Calculated properties

learned potential, on a structure that it relaxed and DFT didn't gives the (0001) surface of Ce2Co3Ru (space group R-3m) (slab: large) a MLIP adsorption energy of H2O at the MLIP-relaxed geometry, without DFT relaxation of -0.93 eV, a MLIP adsorption energy of NH3 at the MLIP-relaxed geometry, without DFT relaxation of -0.83 eV and a H2O adsorption energy minus NH3 adsorption energy from a machine learning potential on its own optimised structure without DFT reoptimisation of -0.103 eV.
learned potential, on a structure that it relaxed and DFT didn't predicts that the Ni2FeO4(100) surface (space group Fd-3m) (slab: large) has a MLIP adsorption energy of H2O at the MLIP-relaxed geometry, without DFT relaxation of -0.72 eV, a MLIP adsorption energy of NH3 at the MLIP-relaxed geometry, without DFT relaxation of -0.83 eV and a H2O adsorption energy minus NH3 adsorption energy from a machine learning potential on its own optimised structure without DFT reoptimisation of 0.119 eV.